r2SCAN+rVV10 shifted to the HSE06 gap predicts that Bi3GaS6 (Cmc21) has a refractive index at 589 nm (along a) of 3.88, a refractive index at 589 nm (along b) of 3.80 and a refractive index at 589 nm (along c) of 3.86.